Computed values

| formula | space group | case | theory | remark | result | measured |
|---|---|---|---|---|---|---|
| In3Na5O4 | Pm | - | PBEsol | doubtful: the gap is so narrow that the bands may be inverted | hole conductivity effective mass (directional harmonic mean) 0.534 m_e | - |
| SeO2 | Pmc21 | +2% biaxial strain in the (001) plane, other dimensions held | PBE+D3(BJ) | - | hole conductivity effective mass (directional harmonic mean) 2.491 m_e; energy relative to the unstrained structure 2.417 meV/atom; avg. in-plane stress (+ = tension) 1.467 GPa | - |
| CaHI | - | sheet | PBE | - | hole conductivity effective mass (directional harmonic mean) 0.633 m_e | - |
| Zn2SnGeO6 | R3 | -1.5% biaxial strain parallel to (0001) | r2SCAN | - | hole conductivity effective mass (directional harmonic mean) 2.455 m_e | - |
| CSi3O8 | C2/m | - | LDA | - | hole conductivity effective mass (directional harmonic mean) 1.484 m_e | - |
| silicon diselenide | I-42d | lattice parameters set to SiS2 values | PBEsol | - | hole conductivity effective mass (directional harmonic mean) 0.379 m_e | - |
| MgCdSn2O6 | R3 | +4.5% uniaxial strain along [0001], other dimensions held | PBE | - | hole conductivity effective mass (directional harmonic mean) 2.330 m_e | - |
| ZrSi7C8 | P3m1 | - | PBEsol | - | hole conductivity effective mass (directional harmonic mean) 0.996 m_e | - |
| ordered GaP0.2As0.8 | I-4m2 | - | PBEsol | - | hole conductivity effective mass (directional harmonic mean) 0.066 m_e | - |
| HfSiC2 | P3m1 | [0001] axis strained uniaxially by -1% | PBEsol | - | hole conductivity effective mass (directional harmonic mean) 1.244 m_e; energy relative to the unstrained structure 0.622 meV/atom; σ (uniaxial, tension positive) -1.452 GPa | - |
| ordered Sn0.5Ge0.5O | P4/nmm | (001)-plane biaxial strain: +1.6%, cell clamped out of plane | LDA (VWN) | doubtful | hole conductivity effective mass (directional harmonic mean) 0.941 m_e | - |
| Pb2HfTiO6 | Fm-3m | - | PBE | - | hole conductivity effective mass (directional harmonic mean) 0.444 m_e | - |
| SrPbTi2O6 | Pmm2 | -1.5% biaxial strain parallel to (010) | PBE | doubtful | hole conductivity effective mass (directional harmonic mean) 0.835 m_e | - |
| Ca4P2O | I4/mmm | +0.75% biaxial strain in the (110) plane | rev-vdW-DF2 | - | hole conductivity effective mass (directional harmonic mean) 0.405 m_e; energy relative to the unstrained structure 1.021 meV/atom; avg. in-plane stress (+ = tension) 0.995 GPa | - |
| alumotantite (aluminium tantalate) | - | -1% biaxial strain parallel to (001) | LDA | doubtful | hole conductivity effective mass (directional harmonic mean) 1.447 m_e | - |
| Cs2SnPbCl3Br3 | Pm | external pressure of 3 GPa | PBE | - | hole conductivity effective mass (directional harmonic mean) 0.173 m_e | - |
| SnSSe | - | sheet | MS2 | - | hole conductivity effective mass (directional harmonic mean) 0.503 m_e | - |
| HfZr2GeO8 | P-4m2 | - | PBEsol | - | hole conductivity effective mass (directional harmonic mean) 1.313 m_e | - |
| zincospiroffite (Zn2Te3O8) | - | +2% biaxial strain parallel to (001) | PBEsol | doubtful | hole conductivity effective mass (directional harmonic mean) 4.163 m_e | - |
| CuBiO2 | Immm | -2.25% biaxial strain parallel to (010) | vdW-DF-C09 | doubtful | hole conductivity effective mass (directional harmonic mean) 1.356 m_e | - |
| InGaO3 | R32 | -2.4% biaxial strain parallel to (0001) | PBE | doubtful | hole conductivity effective mass (directional harmonic mean) 2.304 m_e; energy relative to the unstrained structure 15.68 meV/atom | - |
| Cs4ZrSnI12 | R-3m | +2.25% biaxial strain parallel to (11-20) | PBE | doubtful | hole conductivity effective mass (directional harmonic mean) 1.059 m_e | - |
| rock-salt silver(I) bromide | - | - | optB88-vdW | - | hole conductivity effective mass (directional harmonic mean) 0.586 m_e; G_VRH 7.59 GPa; Hill-averaged Young's modulus 21.48 GPa; elastic stiffness coefficient c11 68.74 GPa; elastic stiffness coefficient c12 28.19 GPa | hole mass 0.79 m_e (single crystal, polaron mass; one of two values from band anisotropy, cyclotron resonance), shear modulus 8.78 GPa (rock salt, single crystal, 300 K, Hill average of measured single-crystal constants, ultrasonic pulse), Young's modulus 25.3 GPa, C11 56.3 GPa (bromyrite, single crystal, 299 K), C12 32.7 GPa (NaCl type, single crystal, 300 K, adiabatic) |
| ordered Mg0.2Zn0.8O | I-4m2 | external pressure of 5 GPa | SCAN | - | hole conductivity effective mass (directional harmonic mean) 0.774 m_e | - |